First-principles data

DFT (r2SCAN) gives the (110) surface plane of YMnAu4 in P4/mmm (10.0 Å film) a work function of 4.0 eV.

vdW-DF-C09 predicts that the (311) surface plane of Pd (10.5 Å film) has a work function of 5.0 eV. Experimentally, Pd (Fm-3m) has a work function of 5 eV (polycrystal, preferred literature value).